{"formula": "LiNbO3-type lithium metatantalate", "case": "-2% uniaxial strain parallel to [112̄0]", "xc": "DFT-PBEsol", "average strain perpendicular to the loading direction [%]": 0.436}
{"formula": "Al₅GaSb₆", "sg": "Pmm2", "xc": "DFT-PBE", "theoretical band-gap energy [eV]": 0.95}
{"formula": "WV3P4", "sg": "P-3m1", "xc": "PET-MAD-S 1.6 (machine-learned potential)", "volume [A^3/atom]": 13.5}
{"formula": "O₆Si₂SnZn", "sg": "C2/c", "case": "under biaxial strain of +2.25% in the (100) plane", "xc": "DFT (r2SCAN)", "longest center-to-vertex distance in the Si coordination polyhedron [Å]": 1.651, "strain along the (100) plane normal [%]": -1.569}
{"formula": "C₅HfWZr₃", "sg": "R3m", "case": "+1.5% uniaxial strain parallel to [112̄0]", "xc": "DFT-PBEsol", "average strain perpendicular to the loading direction [%]": -0.329}
{"formula": "CuSnO3", "sg": "R32", "xc": "DFT (r2SCAN)", "electronic density of states near the Fermi level (within about 0.2 eV) [states/eV per atom]": 0.501, "DOS spin polarization near EF [%]": -100, "maximum site-projected spin moment [Bohr magnetons]": 0.653}
{"formula": "Co₈Ta₃Ti", "sg": "P4̄m2", "xc": "DFT (r2SCAN)", "electronic density of states near the Fermi level (within about 0.4 eV) [states/eV per atom]": 1.080, "DOS spin polarization near EF [%]": 1.26, "maximum site-projected spin moment [Bohr magnetons]": 1.393}
{"formula": "AlInN₂", "sg": "Pmc2₁", "xc": "DFT-PBEsol", "volume [A^3/atom]": 12.7}